First-principles data

When orthorhombic Br$_{3}$CsPb is calculated with r2SCAN+rVV10, the Pb-s weight at the VB edge is 16 %.